Computed values

BaGdCuSe3 (Cmcm, orthorhombic), at 300 K
functional: r2SCAN+rVV10
lattice thermal conductivity (a): 3.1 W/(m K)
lattice thermal conductivity (b): 1.4 W/(m K)
lattice thermal conductivity (c): 1.6 W/(m K)

AgGeTeO6 (C2/c)
functional: DFT-r2SCAN
nearest neighbours (Ge–O): 1.87 Å
nearest neighbours (Te–O): 1.90 Å
nearest neighbours (Ag–O): 2.18 Å

Y3CoO6 (Cmc21, orthorhombic)
functional: r2SCAN+U and HSE06
largest longitudinal e: 0.25 C/m²
largest longitudinal d: 4.4 pC/N
largest shear d: 11.6 pC/N
size of hydrostatic d: 1.8 pC/N
largest longitudinal g: 33.5 mV m/N
largest thickness coupling k2: 0.2 %

AuRhSnS3 (Cmcm, orthorhombic)
functional: DFT-r2SCAN
highest phonon frequency: 389 cm-1